crystal & space group & theory & result \\
\hline
Ti2Co2Cu & Immm & r2SCAN+rVV10 & ΔEf -0.1 eV atom⁻¹ \\
Ba2Cd3Ge & R-3m & SCAN+rVV10 & volume 28 Å3/atom \\